At the HSE06 hybrid DFT level, the (100) surface of monoclinic EuTiO3Cl (C2/m, no. 12) (film thickness 9.3 Å) shows a net magnetization of 1.0 μ_B/atom.
According to HSE06 hybrid DFT, the (100) surface of orthorhombic BiMnO3 (film thickness 5.6 Å) has a net magnetization of 0.8 μ_B/atom.
At the MS0 level, a (001)-oriented film of Fe2Pd6Ag (~8 Å thick, indexed on the ordered crystal's axes, outermost Fe replaced by Ni) shows a net magnetization of 0.5 μ_B/atom.
At the DFT (PBEsol) level, the (10-11) surface of rhombohedral CoCu (R-3m, no. 166) (film thickness 6.4 Å) shows a net magnetization of 0.8 μ_B/atom.